Compound  Space group  Theory  C–H nearest-neighbor distance [Å]  C–O nearest-neighbor distance [Å]  O–N nearest-neighbor distance [Å]  Shortest C–C distance [Å]  C–Cl nearest-neighbor distance [Å]
C16H12Cl3NO4  P1  r2SCAN+rVV10  1.08  1.21  1.22  1.38  1.74